Fe3Sn (P63/mmc, #194), without spin polarization | RPBE (remark: doubtful: it includes the strain energy of another functional's geometry) | energy difference E − E(FM start) 627.5 meV per Fe atom
ZrFe4Al8 (I4/mmm, #139), without spin polarization | WC (remark: doubtful: it includes the strain energy of another functional's geometry) | energy difference E − E(FM start) 169.5 meV per Fe atom
LaBiFe2O6 (R3, #146), ferromagnetic (0001) planes stacked antiferromagnetically | rVV10+U (remark: doubtful: it includes the strain energy of another functional's geometry) | energy difference E − E(FM start) -235.9 meV per Fe atom
alpha-FeSO4, without spin polarization | revPBE (remark: doubtful: it includes the strain energy of another functional's geometry) | energy difference E − E(FM start) 1806 meV per Fe atom
BiPFe2O6 (R3m, #160), ferromagnetic (10-11) planes stacked antiferromagnetically | PBE+U (remark: doubtful: it includes the strain energy of another functional's geometry) | energy difference E − E(FM start) -779.8 meV per Fe atom
BaFeO3 (Pm-3m, #221), without spin polarization | BLYP | energy difference E − E(FM start) 1205 meV per Fe atom
ScBiFe2O6 (R3), no spin | PBE (remark: doubtful) | energy difference E − E(FM start) 380.5 meV per Fe atom
cubic perovskite SrFeO3 (Pm-3m), no spin | PW91 (remark: doubtful: it includes the strain energy of another functional's geometry) | energy difference E − E(FM start) 1025 meV per Fe atom
Fe6GaSb (P-6m2, #187), ferromagnetic (0001) planes stacked antiferromagnetically | LDA (remark: doubtful: it includes the strain energy of another functional's geometry) | energy difference E − E(FM start) 92.93 meV per Fe atom
MgGeFe4O8 (F-43m), spins alternating (001) planes | WC (remark: doubtful: it includes the strain energy of another functional's geometry) | energy difference E − E(FM start) 15.76 meV per Fe atom
C14 ScFe2 (P63/mmc, #194), without spin polarization | LDA (remark: doubtful: it includes the strain energy of another functional's geometry) | energy difference E − E(FM start) 42.39 meV per Fe atom
BaRbFe4As4 (Cmmm), spins alternating (001) planes | r2SCAN (remark: doubtful: it includes the strain energy of another functional's geometry) | energy difference E − E(FM start) -359.1 meV per Fe atom
roaldite (Fe4N), ferromagnetic (111) planes stacked antiferromagnetically | PW91 (remark: doubtful: it includes the strain energy of another functional's geometry) | energy difference E − E(FM start) 139.6 meV per Fe atom
LuFe6Ge3Si3 (P-6m2, #187), without spin polarization | PBE (remark: doubtful: it includes the strain energy of another functional's geometry) | energy difference E − E(FM start) 142.7 meV per Fe atom
normal spinel ZnFe2O4, without spin polarization | r2SCAN (remark: doubtful: it includes the strain energy of another functional's geometry) | energy difference E − E(FM start) 955.3 meV per Fe atom
L12 Fe3Pd (Pm-3m), no spin | r2SCAN (remark: doubtful: it includes the strain energy of another functional's geometry) | energy difference E − E(FM start) 1063 meV per Fe atom
Fe6GaSn (P-6m2), no spin | LDA (remark: doubtful: it includes the strain energy of another functional's geometry) | energy difference E − E(FM start) 238.5 meV per Fe atom
hexagonal YFeO3 (P63/mmc, #194), without spin polarization | TPSS (remark: doubtful: it includes the strain energy of another functional's geometry) | energy difference E − E(FM start) 1206 meV per Fe atom
α-Fe2O3, without spin polarization | WC (remark: doubtful: it includes the strain energy of another functional's geometry) | energy difference E − E(FM start) -419.5 meV per Fe atom
Fe2C (Pnnm), no spin | WC (remark: doubtful: it includes the strain energy of another functional's geometry) | energy difference E − E(FM start) 132.1 meV per Fe atom
W2Fe4ZnSn (R-3m, #166), without spin polarization | PBE | energy difference E − E(FM start) 76.63 meV per Fe atom
FeYAsS (P4/nmm, #129), ferromagnetic (110) planes stacked antiferromagnetically | WC (remark: doubtful: it includes the strain energy of another functional's geometry) | energy difference E − E(FM start) -137.4 meV per Fe atom